Calculated properties

r²SCAN+rVV10 predicts that the etch step (*O)SnF3 + HF(g) → *OH + SnF4(g) (HF breaking the last Sn-O back bond; once the site has reacted with 2 HF; Sn in place of the reacting Si atom; the site also has a dative bond to *OH) on α-cristobalite SiO2(101) with 4.9 single silanols per nm² (1.63 nm² cell) has a ZPE(TS) − ZPE(adsorbed reactant) of 0.01 eV, a ZPE(TS) − ZPE(separated reactants) of 0.09 eV, a zero-point energy correction to the adsorption energy prior to reaction of 0.08 eV and a zero-point vibrational energy (ZPVE) correction to the reaction energy, with reactants and products at infinite separation of 0.03 eV. r²SCAN+rVV10 gives the etch step (*Ge)3GeI + I2(g) → (*Ge)2GeI2 + *GeI (I2 breaking the Ge-Ge back bond) on Ge(111) with one H bonded to every outermost Ge atom (surface unit cell of 1.25 nm²) (remark: other bonds change too) a zero-point vibrational energy correction to the barrier from the adsorbed state of -0.01 eV and a zero-point correction to the apparent activation barrier, measured from the separated reactants of 0.00 eV.